{"compound": "V_O near the Al2O3/4H-SiC(0001) interface", "system": "3.4 Å into the amorphous Al2O3 from interface 1, the Si face, (0001), of 4H-SiC against Al2O3, at a site bonded to 3 Al, Fermi level at the VBM of 4H-SiC, against O2 molecules", "method": "HISS", "remark": "one site in one model; includes a wider rearrangement of the stack; not converged with the cell's size; not checked against measurements", "E_form(q = +1) [eV]": 5.91}
{"compound": "aqueous cleavage of the Ga-N bond of Ga(OH)2(H2O)-NHGa(OH)2(H2O) (a cluster model of GaN) by NH2OH (by its O)", "system": "3 additional explicit waters, etchant concentration 1 mol/L, via initial coordination of the entering group to the metal", "method": "LC-ωPBE-D3(BJ)/SMD//B3LYP-D4", "remark": "this method missed its lab check; the metal has fewer neighbors than in many solids, so may react far more easily than its film; the metal may hold too few waters; ωB97M-V's barriers on metals are below measured ones; forms with a further bridge, which can be much lower, were left out", "Δ‡G at 25 °C (greatest increase from the reactants or any preceding local minimum) [kJ mol⁻¹]": 67.1, "log₁₀(k_TST/s⁻¹) per bond (25 °C, [etchant] = 1 M)": 1.0}
{"compound": "a-InGaZnO4 (cooling rate 3 K/ps)", "system": "O atom (bonded to 3 In; 3.60 Å from the defect) at interstitial H (charge -1; as a hydroxyl; nearest metals Ga at 2.4 Å, In at 2.7 Å, Ga at 2.7 Å, In at 2.9 Å and Ga at 3.2 Å)", "method": "r²SCAN", "remark": "not checked against measurements; a learned potential made the glass; it may ionize in a larger cell; metals trap two of the electrons, and in HSE06 such forms are almost never as stable as charge +1; without the cell's charged background, about 0.2 eV higher per unit of positive charge; with the core hole its sign may differ", "initial-state O 1s core-level binding energy shift relative to the O average in the defect-free film [eV]": -0.49, "initial-state contribution to the O 1s binding energy shift, referenced to the same atom with no defect present [eV]": -0.09}
{"compound": "SiClF adsorbed on Co/Si-terminated CoSi(100)", "method": "RPBE//rev-vdW-DF2", "remark": "the same calculation in rev-vdW-DF2 missed its lab check", "energy of formation from HF(g), SiH4(g), HCl(g) and H2(g) [eV]": -1.98}
{"compound": "SiBr(ads) on Mo(321)", "method": "rev-vdW-DF2", "shortest Si–Mo bond length between adsorbate and surface [Å]": 2.46, "internal Si-Br bond length of the adsorbate [Å]": 2.26}
{"compound": "the reaction iPr-dad* → CH3CH(CH3)NCHCH* + CH3CH(CH3)N* on Si-terminated NiSi2(111)", "system": "iPr-dad: 1,4-diisopropyl-1,4-diazabutadiene", "method": "RPBE//rev-vdW-DF2", "remark": "not checked against measurements", "reaction energy for separately adsorbed reactants and products [eV]": 0.41}
{"compound": "MnP-type PdGe", "space_group": "Pnma", "system": "r2SCAN structure, axes b < a < c", "method": "HSE06", "ballistic conductance per unit area across the (111) plane [×10¹⁵ S/m²]": 0.526}
{"compound": "bare W(110) slab", "system": "reaction Hf(NEtMe)4 → C12H31HfN4* + H* (by C-H scission; Hf(NEtMe)4 = tetrakis(ethylmethylamido)hafnium) at a full inhibitor layer of (dimethylamino)trimethylsilane (bound by SiMe3(NMe2) → SiC5H14N* + ½ H2; 2.0 per nm²), less one molecule per cell,, cell footprint 1.48 nm², gas pressure set to 10 Pa", "method": "transition-state theory on rev-vdW-DF2//r²SCAN+rVV10", "remark": "not checked against measurements; with estimated vibrations", "activation energy of the reaction from the adsorbed state, from the local Arrhenius slope at 250 °C [eV]": 0.43, "log10 k_fwd (k_fwd in s⁻¹, adsorbed reactant) at 250 °C": 9.0, "log10 k_r (reverse reaction, k_r in s⁻¹) at 250 °C": -1.9, "log10 of the reaction probability at 250 °C": 0.0}
{"compound": "NH3-assisted hydrolysis of the Ge–Si bond in the SiGe cluster model Ge(SiH3)(OH)2-SiH3 in aqueous solution", "system": "3 added explicit waters, c(etchant) = 1 mol/L, direct no-adduct path instead of the lowest path located", "method": "r²SCAN-D4/SMD//B3LYP-D4", "remark": "this method missed its lab check; ωB97M-V's barriers for Ge and SiGe are far above those from measured etch rates", "Δ‡G at 25 °C (greatest increase from the reactants or any preceding local minimum) [kJ mol⁻¹]": 100.5}
{"compound": "α-cristobalite SiO2(101) with 4.9 F per nm²", "system": "etch step (*O)2SiF2 + F(g) → (*O)SiF3 + *O• (F• breaking the Si-O back bond, from the Si side; once the site has reacted with 1 HF), 1.63 nm² cell", "method": "rev-vdW-DF2//r²SCAN+rVV10", "remark": "not checked against measurements", "E_ads before reaction (negative = bound) [eV]": -0.21, "energy of reaction, separated reactants to product [eV]": -0.99, "energy of reaction at the most stable site found, referenced to the separated reactants [eV]": -1.22}
{"compound": "hydrogen interstitial defect in a-In-Zn-O, In/Zn = 1/3", "system": "Fermi level at the conduction band edge, relative to ½H2", "method": "HISS", "remark": "a learned potential made the glass; not checked against measurements; some of its traps are shallow in r2SCAN, and may ionise in a larger cell", "site-to-site variation (standard deviation) of ΔH_f for the defect with charge -1 [eV]": 0.38, "RMS deviation of the formation energy from its site average (q = -1, q = -1 limited to hydride configurations) [eV]": 0.26}
{"compound": "NH2 adlayer on Si-terminated RhSi(011), MnP structure type, axes chosen so that b < a < c", "system": "slab area 1.58 × 10⁻¹⁴ cm² per cell", "method": "rev-vdW-DF2", "remark": "not checked against measurements", "mean formation energy per adsorbate at 0.6 per nm², against NH3(g) and H2(g) [eV]": -0.89, "mean formation energy per adsorbate at 2.5 per nm², against NH3(g) and H2(g) [eV]": -0.83, "mean formation energy per adsorbate at 5.1 per nm², against NH3(g) and H2(g) [eV]": -0.80}
{"compound": "freestanding (101)-oriented HfO2 thin film 4 cation layers thick, cut from the ferroelectric orthorhombic Pca2_1 phase", "system": "c as the polar axis, unpassivated", "method": "one-shot HSE06 on r²SCAN+rVV10 orbitals and geometries", "remark": "not checked against measurements; includes the effect of the field from its faces' net charge", "surface excess energy per unit area relative to the parent crystal, averaged over both sides [J/m²]": 1.792, "E − E(bulk monoclinic P21/c) [meV per cation]": 1089.8}
{"compound": "an isolated pair of neutral V and Rb atoms", "system": "lowest electronic state found, classical scattering by the repulsive part of the potential, by centre-of-mass energy", "method": "scalar-relativistic PBE0", "remark": "not checked against measurements", "momentum transfer cross-section σ_mt at a collision energy of 100 eV [Å²]": 4.09, "momentum transfer cross-section σ_mt at a collision energy of 300 eV [Å²]": 2.48, "momentum transfer cross-section σ_mt at a collision energy of 1000 eV [Å²]": 1.29, "momentum transfer cross-section σ_mt at a collision energy of 3000 eV [Å²]": 0.627}
{"compound": "gas-phase dissociative electron attachment e⁻ + MoCpCl → MoCp + Cl⁻", "method": "CCSD(T)//ωB97X-D3(BJ)", "remark": "not checked against measurements", "thermochemical threshold at 0 K [eV]": 1.88}
{"compound": "Si(100)-(2×1), with one F on each dimer atom", "system": "surface F atom (bonded to Al of the adsorbate; 0.7 Å below the adsorbate-free surface's top heavy atom) beside reacted AlMe2Cl (split into CH3AlClF (with F from the slab, on F) and CH3 (on Si)), coverage 0.85 per nm²", "method": "r²SCAN+rVV10", "remark": "other products may be lower", "F–Al(ads) bond length [Å]": 1.69}